crystal & symmetry & system & functional & remark & result \\
\hline
ZnN6 & C2 & -1% (001) biaxial strain & DFT-r2SCAN & - & hole effective mass (harmonic mean over directions) 1.642 m0; E(ε) − E(0) 0.904 meV atom⁻¹; average of the two in-plane principal stresses (tension taken as positive) -0.549 GPa \\
Mg2Cd2Se3Te & C2 & - & DFT-r2SCAN & - & hole effective mass (harmonic mean over directions) 0.428 m0; polycrystalline shear modulus in the Voigt-Reuss-Hill approximation 15.77 GPa; E_VRH 42.60 GPa; Poisson's ratio (Hill) 0.351; longitudinal acoustic velocity (polycrystalline average) 3.883 km/s \\
SrCuTeF & P4/nmm & - & DFT (LDA) & - & hole effective mass (harmonic mean over directions) 0.438 m0 \\
C34H20F4O2 & P-1 & under 4.5 GPa pressure & mBEEF & doubtful & hole effective mass (harmonic mean over directions) 1.595 m0 \\
Hf4IrRh3As4 & P-43m & - & MN15-L & - & hole effective mass (harmonic mean over directions) 0.266 m0 \\
Na2YScTe4 & P2/m & - & vdW-DF-C09 & - & hole effective mass (harmonic mean over directions) 0.291 m0 \\
KMgCuSe2 & P2/c & - & HLE16 & - & hole effective mass (harmonic mean over directions) 1.549 m0 \\
Mg2CdZnTe4 & I-42m & +2% (001) biaxial strain & DFT-r2SCAN & - & hole effective mass (harmonic mean over directions) 0.384 m0; E(ε) − E(0) 3.372 meV atom⁻¹; average of the two in-plane principal stresses (tension taken as positive) 0.828 GPa \\
Na3BrI2 & Cm & ordered P1 structure & MVS & doubtful & hole effective mass (harmonic mean over directions) 1.587 m0 \\
Bi4Sc4Se8TeS3 & Pm & on the lattice of Bi4As4Se8TeS3 & r2SCAN+D3(BJ) & - & hole effective mass (harmonic mean over directions) 0.373 m0 \\
C2N2S3 & Pnma & - & r2SCAN+D3(BJ) & - & hole effective mass (harmonic mean over directions) 2.582 m0 \\
CaGe4O9 & C2 & - & TPSS & doubtful & hole effective mass (harmonic mean over directions) 4.899 m0 \\
Al2GeSe & I-42d & -2.4% (001) biaxial strain & DFT (LDA) & - & hole effective mass (harmonic mean over directions) 0.442 m0 \\
LiCdCl3 & C2/m & - & rev-vdW-DF2 & doubtful & hole effective mass (harmonic mean over directions) 1.411 m0 \\
Ga2F3 & C2/m & at 4 GPa & DFT (LDA) & doubtful & hole effective mass (harmonic mean over directions) 1.957 m0 \\
C3H3BrN2S3 & P21/m & - & r2SCAN+D3(BJ)+SOC & - & hole effective mass (harmonic mean over directions) 2.570 m0 \\
GeAs4S7 & P-3m1 & in the unit cell of GeSb4S7 & TASK & - & hole effective mass (harmonic mean over directions) 1.087 m0 \\
Cu2HgTiS4 & I-42m & +2.25% [100] uniaxial strain, lateral dimensions fixed & DFT-PBEsol & doubtful: the gap is so narrow that the bands may be inverted & hole effective mass (harmonic mean over directions) 0.930 m0 \\
Pb3Mg3Se2Te4 & Cm & - & DFT-PBEsol & - & hole effective mass (harmonic mean over directions) 0.427 m0 \\
Bi2AlSbTe6 & Pm & - & TASK & - & hole effective mass (harmonic mean over directions) 0.238 m0 \\
cubic BaZrO3 & Pm-3m & -2% (110) biaxial strain & vdW-DF-C09 & - & hole effective mass (harmonic mean over directions) 1.206 m0; E(ε) − E(0) 12.62 meV atom⁻¹; average of the two in-plane principal stresses (tension taken as positive) -7.114 GPa \\
LaFCl2 & R3m & +0.5% uniaxial deformation along [1-100] & r2SCAN+D3(BJ) & - & hole effective mass (harmonic mean over directions) 1.137 m0; E(ε) − E(0) 0.121 meV atom⁻¹; axial stress under uniaxial loading (tensile positive) 0.418 GPa \\
C12H14Cl4N4O2Pt & P-1 & at 6 GPa & rVV10 & doubtful & hole effective mass (harmonic mean over directions) 5.480 m0 \\
ZnTiN2 & P3m1 & - & r2SCAN+rVV10 & - & hole effective mass (harmonic mean over directions) 0.426 m0 \\
Pb2ZrTiO6 & Pmm2 & - & DFT (LDA) & doubtful & hole effective mass (harmonic mean over directions) 0.512 m0 \\
MgZrS2 & P63/mmc & - & SCAN & - & hole effective mass (harmonic mean over directions) 0.401 m0 \\
Rb4TaNb3N8 & P-4 & in the unit cell of K4TaNb3N8 & DFT-PBEsol & - & hole effective mass (harmonic mean over directions) 0.744 m0; 50th-percentile optical transition energy 4.871 eV \\
SiSe2 & P-3m1 & +0.75% (0001) biaxial strain & TASK & - & hole effective mass (harmonic mean over directions) 0.397 m0 \\
Ti4IrRh3As4 & P-43m & on the lattice of Hf4IrRh3As4 & DFT-r2SCAN & - & hole effective mass (harmonic mean over directions) 0.475 m0; polycrystalline shear modulus in the Voigt-Reuss-Hill approximation 52.86 GPa; E_VRH 137.0 GPa; second-order elastic constant C11 162.9 GPa; second-order elastic constant C12 86.33 GPa \\
C3H3BrO2 & Cmc21 & under 3 GPa pressure & rVV10 & - & hole effective mass (harmonic mean over directions) 3.090 m0; 50th-percentile optical transition energy 7.546 eV \\
InB3N4 & Amm2 & - & TPSS & - & hole effective mass (harmonic mean over directions) 0.420 m0 \\
BiSbSe3 & C2/m & - & SCAN & - & hole effective mass (harmonic mean over directions) 0.501 m0 \\